Computed values

Within HSE06 at r2SCAN's lattice, a fluorine interstitial in baddeleyite-type HfO$_2$ (q = -1, point group C1) is found to have a length of the shortest F–Hf bond at the defect center of 2.125 Å.
An F atom (bonded to Hf; one of 3 alike) of intact adsorbed HfF4 on dehydrated amorphous SiO$_2$ with strained, exposed Si sites and 1.4 free OH/nm² (0.69 nm⁻² coverage) was studied in r2SCAN+rVV10 (remark: one small patch, and a learned potential made the glass; the surface is metastable, as it has a lower form; partly dissociated, with a bond stretched by over 18%; at best metastable, as a reacted form is lower), where its d_F-Hf equals 1.90 Å and its height above the topmost non-hydrogen atom of the adsorbate-free surface equals -0.7 Å.
Within r2SCAN+rVV10, a surface F atom (bonded to Hf of the adsorbate; 0.2 Å below the adsorbate-free surface's top heavy atom) beside reacted HfCl4 (split into Cl3FHf (with F from the slab, on F) and Cl (on Si)) on Si(100)-(2×1), with one F on each dimer atom (coverage 0.85 per nm²) (remark: other products may be lower) is found to have a surface–adsorbate F–Hf bond length of 1.92 Å.
A surface F atom (bonded to Hf of the adsorbate; accepting an H bond from N; 0.6 Å above the adsorbate-free surface's top heavy atom) beside reacted Hf(OMe)4 (turned into C4H12FHfO4 (with F from the slab, on Si)) on β-Si3N4(0001) with 6.0 F and 6.0 NH per nm² (0.67 nm⁻² coverage) was studied in r2SCAN+rVV10 (remark: other products may be lower), where its surface–adsorbate F–Hf bond length equals 2.00 Å and its H-to-acceptor distance in the hydrogen bond received from nitrogen equals 1.84 Å.